Calculated properties

Formula & Symmetry & Case & Theory & Remark & Result \\
\hline
FePt$_{5}$ & P-62m & (10-10) surface plane, 8.2 Å slab & r²SCAN & - & density of states within about 0.2 eV of the Fermi energy 0.925 states/eV per atom; spin polarization near the Fermi level -38.18 %; largest single-site spin moment (m$_{max}$) 3.560 Bohr magnetons \\
CsKCd2P2 & P-3m1 & neutral Cs-on-K antisite, 24-atom cell, from the pure elements & vdW-DF-cx & doubtful: it includes the strain energy of another functional's geometry & defect formation enthalpy ΔH$_{f}$ -0.04 eV \\
Zr$_{2}$TiNbN$_{4}$ & P4mm & (110) surface plane, 4.4 Å slab & HSE & doubtful: it includes the strain energy of another functional's geometry & surface energy γ 1.42 J/m² \\
Mg3Sc3CuGe2 & P-62m & - & PET-OMAD-S (machine-learned potential) & - & ΔE$_{f}$ -0.52 eV per atom \\
MgAl$_{10}$O$_{16}$ & R3m & nitrogen at the oxygen position (site 1 of 8), 1 out of 16 & HLE17 & - & cell spin magnetic moment 0.998 Bohr magnetons; largest single-site spin moment (m$_{max}$) 0.565 Bohr magnetons \\
RuCu$_{2}$Al$_{6}$ & P-3m1 & (10-11) surface plane, 9.9 Å slab & vdW-DF3-opt2 & - & theoretical E$_{gap}$ 0.00 eV \\
Hf$_{2}$GaN & R3m & (11-20) surface plane, 6.3 Å slab & r²SCAN & - & theoretical E$_{gap}$ 0.00 eV \\
Hf3Zr3RuS & P1 & - & HSE & - & density of states within about 0.4 eV of the Fermi energy 0.464 states/eV per atom \\
FeCo$_{2}$B & - & (010) slab, approximately 10 Å thick, with Mn on the outermost Co sites & GGA-PBEsol & - & mean nearest-neighbour (NN) spacing 2.029 Å; thickness excluding van der Waals radii 9.154 Å; nearest-neighbor distance between a substituted site and the rest of the film 2.087 Å \\
SrLa2Ag & P4mm & neutral Sr vacancy, 32-atom cell & r2SCAN+SOC & - & density of states within about 0.4 eV of the Fermi energy 1.145 states/eV per atom \\
SrHg3 & P63/mmc & Ba substituting for Sr, 1 in 6 & r²SCAN & - & density of states within about 0.4 eV of the Fermi energy 0.536 states/eV per atom \\
Sr$_{4}$Fe$_{3}$IrSi$_{4}$ & P-4m2 & neutral iron vacancy (site 1 of 3), 24-atom host supercell, chemical potentials taken from the elemental phases & GGA-PBEsol & - & defect formation enthalpy ΔH$_{f}$ 1.42 eV \\